Crystal, Space group, Theory, Remark, max. atomic spin moment ms [μB]
PbSrFeBiO6, F-43m, DFT (PBEsol), not the ground state, 2.411
Lu₂CoMnO₆, P2₁/c, PBE+U, -, 3.230